Calculated properties

[DFT-PBEsol] Y2CoPtC (P4/mmm), Ni substituting for Co, 1 in 6: density of states within about 0.4 eV of the Fermi level = 0.485 states/eV per atom
[vdW-DF3-opt1] ScMoB2 (Amm2), Sc_Mo^0, cell size N_atoms = 28: density of states within about 0.4 eV of the Fermi level = 0.432 states/eV per atom
[BEEF-vdW] Pd2B (Pnnm): density of states within about 0.4 eV of the Fermi level = 0.282 states/eV per atom
[OFR2] Ba2Ag6As5 (I4/mmm): density of states within about 0.4 eV of the Fermi level = 0.233 states/eV per atom
[mBEEF] hexagonal palladium silicide: density of states within about 0.4 eV of the Fermi level = 0.209 states/eV per atom
[r²SCAN+rVV10] Fe6Co3Pt4Ni3 (Cmmm): density of states within about 0.4 eV of the Fermi level = 0.591 states/eV per atom, spin polarisation near the Fermi level = -59.24 %, largest spin moment on one atom = 3.221 μB
[DFT-PBEsol] NiIn3 (P42/mnm) (remark: doubtful: the average over energy may be far from the value at the Fermi level itself, and can even change the other way): density of states within about 0.4 eV of the Fermi level = 0.478 states/eV per atom
[DFT-PBEsol] Cr4Ru (I4/m): density of states within about 0.4 eV of the Fermi level = 1.117 states/eV per atom
[DFT-PBEsol] Mn3InGaAl (Pm): density of states within about 0.4 eV of the Fermi level = 0.583 states/eV per atom, spin polarisation near the Fermi level = -35.83 %, largest spin moment on one atom = 2.587 μB, energy of mixing from Mn3Ga2Al and Mn3In2Al in the Cmmm structure = 22.28 meV/atom
[r²SCAN+rVV10] BaOsFeO6 (P312), Ar_i^0, cell size N_atoms = 27: density of states within about 0.4 eV of the Fermi level = 0.328 states/eV per atom, spin polarisation near the Fermi level = -35.36 %, net spin moment of the cell = 9.955 μB, largest spin moment on one atom = 3.944 μB
[DFT-HSE06] ZrFe4P2 (P42/mnm): density of states within about 0.4 eV of the Fermi level = 0.356 states/eV per atom, spin polarisation near the Fermi level = -32.62 %, largest spin moment on one atom = 2.905 μB
[DFT-r2SCAN] IrCu2Al4 (Cmmm): density of states within about 0.4 eV of the Fermi level = 0.210 states/eV per atom
[DFT-r2SCAN] Rb2LiVCl6 (R-3m), Cs_Rb (site 1 of 2), 1 of 8 replaced: density of states within about 0.4 eV of the Fermi level = 0.200 states/eV per atom, spin polarisation near the Fermi level = 100 %, net spin moment of the cell = 8 μB, largest spin moment on one atom = 1.845 μB
[DFT-r2SCAN] La2Co3RuGe4 (P-4m2), neutral Co vacancy (site 2 of 3), 30-atom cell: density of states within about 0.4 eV of the Fermi level = 0.582 states/eV per atom, spin polarisation near the Fermi level = 6.97 %, largest spin moment on one atom = 0.935 μB
[DFT-HSE06] Zr5Sn3Si (P63/mcm), Sb_Sn, 1 of 12 replaced: density of states within about 0.4 eV of the Fermi level = 0.434 states/eV per atom
[DFT-PBEsol] TaMn4Zn (F-43m), Zn_Ta^0, cell size N_atoms = 24 (remark: doubtful): density of states within about 0.4 eV of the Fermi level = 1.272 states/eV per atom, net spin moment of the cell = 4.096 μB, largest spin moment on one atom = 0.512 μB
[DFT-HSE06] Sc4C2Bi (R-3m): density of states within about 0.4 eV of the Fermi level = 0.434 states/eV per atom
[rev-vdW-DF2] Ta15W (Pm-3m): density of states within about 0.4 eV of the Fermi level = 1.253 states/eV per atom
[optB86b-vdW] CoAl6Si2 (P-62m), Ge substituting for Si, 25% Ge: density of states within about 0.4 eV of the Fermi level = 0.257 states/eV per atom
[HSE12s] Ta4SnC2As (P-6m2), Zr_Ta (site 1 of 2), 1 of 16 replaced: density of states within about 0.4 eV of the Fermi level = 0.339 states/eV per atom
[DFT-HSE06] LaScCu4 (P6/mmm): density of states within about 0.4 eV of the Fermi level = 0.558 states/eV per atom
[DFT-HSE06] ScHfPd6 (P63/mmc), Sc_Pd^0 (site 2 of 2), cell size N_atoms = 32: density of states within about 0.4 eV of the Fermi level = 0.231 states/eV per atom
[DFT-PBEsol] Ta3MoAs4P4 (Cm), W_Ta (next to 5 As, 3 P and 3 Ta), 1 of 9 replaced: density of states within about 0.4 eV of the Fermi level = 0.358 states/eV per atom
[DFT-HSE06] TiAu4Zn3 (P4/mmm), Vac_Au^0, cell size N_atoms = 32: density of states within about 0.4 eV of the Fermi level = 0.389 states/eV per atom